First-principles data

Crystal, Space group, Case, Theory, Remark, Fermi contact hyperfine coupling a_iso of ¹⁷O [MHz], Electron–nuclear dipolar coupling constant T for ¹⁷O (A∥ = A_iso + 2T) [MHz]
hafnia (HfO2), Pca21, "substitutional magnesium impurity at the hafnium site, charge -1, spin 1/2, about C1 symmetry, nucleus: O with 3 Hf at 2.05 to 2.15 Å, 2.76 Å from the atom with the most spin", r2SCAN on HSE06 geometries, this charge is never the stable one; the electron may be partly the host's own; in a test radical the isotropic part was over 25% off the all-electron value, -6.06, -4.81